Computed values

formula  system  method  remark  ΔEB(In 1s, initial state) with respect to the pristine-film In average [eV]  ΔEB(In 1s, initial state) with respect to the same site in the defect-free cell [eV]
low-density amorphous InGaZnO₄ (5.53 g/cm³)  In atom (bonded to 6 O; 3.98 Å from the defect) at interstitial H (charge -1; as H on metal; nearest metals Zn at 1.6 Å, Zn at 1.7 Å, Zn at 2.9 Å, Zn at 3.1 Å and In at 3.3 Å)  DFT (r2SCAN)  not checked against measurements; a learned potential made the glass; usually not the lowest form at this charge; without the cell's charged background, about 0.2 eV higher per unit of positive charge; with the core hole its sign may differ  0.35  -0.12